Nb4SbSe8 (F-43m), (001) surface, 10.6 Å film; vdW-DF2; density of electronic states g(E) within roughly 0.2 eV on either side of the Fermi level 0.493 states/eV per atom
(001) IrIn<sub>2</sub>O<sub>6</sub> surface (Pnnm, No. 58), 8.7-Å-thick slab; TASK; density of electronic states g(E) within roughly 0.2 eV on either side of the Fermi level 0.498 states/eV per atom
(010) Ca<sub>2</sub>GaAl<sub>2</sub> surface (C2/m, No. 12), 6.7-Å-thick slab; r²SCAN+SOC; density of electronic states g(E) within roughly 0.2 eV on either side of the Fermi level 0.437 states/eV per atom
Pd3Ag (Pm-3m); rMS-RPBEl; density of electronic states g(E) within roughly 0.2 eV on either side of the Fermi level 1.034 states/eV per atom